Simulation summary

crystal & theory & result \\
\hline
Ge knock-out event in GaN at +1.5% lattice strain & VASP (LDA) & least electron energy that displaces 535 keV; energy of the Frenkel pair 11.4 eV; barrier against return 0.923 eV; pair's relaxation volume 19.0 Å³ \\
Cd knock-out event in GaSb at −1.5% lattice strain & PBEsol Born-Oppenheimer dynamics with relativistic knock-on kinematics & least electron energy that displaces 221 keV \\